G0W0@ωB97X-D3(BJ)//ωB97X-D3(BJ) run on gaseous Ga(allyl), name: (allyl)gallium (remark: not checked against measurements) finished: binding energy of occupied level 2 (counted from the highest, with levels of like energy grouped) = 9.0 eV, binding energy of occupied level 3 (counted from the highest, with levels of like energy grouped) = 12.8 eV, binding energy of occupied level 4 (counted from the highest, with levels of like energy grouped) = 13.3 eV, binding energy of occupied level 5 (counted from the highest, with levels of like energy grouped) = 13.4 eV, binding energy of occupied level 6 (counted from the highest, with levels of like energy grouped) = 14.7 eV, binding energy of occupied level 7 (counted from the highest, with levels of like energy grouped) = 16.2 eV
r²SCAN with semicore states run on amorphous In-Ga-O with In:Ga = 1:2, O atom (bonded to 2 In and 1 Ga at 1.90 to 2.10 Å), pristine, quenched model 5 (remark: such values missed their lab check; a learned potential made the glass) finished: quadrupole coupling C_Q of ¹⁷O = 2.18 MHz